Simulation summary

Q: What does DFT-r2SCAN give for Fe3Rh4Si (R-3m, No. 166)?
A: The formation enthalpy is -0.41 eV/atom.

Task: estimate the HSEsol result for Be7ZnSn8Sb16 (I-4).
Answer: formation enthalpy -0.04 eV/atom

Q: What does DFT-r2SCAN give for ScRh2Sb (Fm-3m, No. 225)?
A: The formation enthalpy is -0.82 eV/atom.

Q: What does r2SCAN+rVV10 give for Ba3ZnO4 (R-3c, No. 167)?
A: The formation enthalpy is -2.57 eV/atom.

Q: What does r2SCAN+rVV10 give for Na2InBi2 (C2/m, No. 12)?
A: The formation enthalpy is -0.32 eV/atom.

Q: What does DFT-r2SCAN give for La3YO6 (Ia-3, No. 206)?
A: The formation enthalpy is -3.72 eV/atom.

Task: estimate the DFT-r2SCAN result for CrHf15O32 (Cm, No. 8).
Answer: formation enthalpy -3.56 eV/atom

Task: estimate the DFT-r2SCAN result for HfPd12Pb3 (P4/mmm, No. 123).
Answer: formation enthalpy -0.47 eV/atom

Task: estimate the DFT-r2SCAN result for Ba3In3Al2 (Cmcm, No. 63).
Answer: formation enthalpy -0.48 eV/atom

Q: What does DFT-HSE06 give for Zr3Te2S4 (P3m1, No. 156)?
A: The formation enthalpy is -1.51 eV/atom.

Q: What does DFT-r2SCAN give for TmRuZn (Imma, No. 74)?
A: The formation enthalpy is -0.46 eV/atom.

Q: What does r2SCAN+rVV10 give for Na2Zn2S3 (P21/c, No. 14)?
A: The formation enthalpy is -1.07 eV/atom.

Task: estimate the DFT-r2SCAN result for GdCrTeO6 (P-31c, No. 163).
Answer: formation enthalpy -2.32 eV/atom

Q: What does HSE06+D3 give for ZnInAsTe (Cc, No. 9)?
A: The formation enthalpy is -0.37 eV/atom.

Experiment gives BiSe (P-3m1) a formation enthalpy of -46.1 kJ/mol (298.15 K).
Q: What does r2SCAN+rVV10 give for nevskite (BiSe)?
A: The formation enthalpy is -0.36 eV/atom.

Task: estimate the DFT-r2SCAN result for Zr2TaC2 (Fddd).
Answer: formation enthalpy -0.83 eV/atom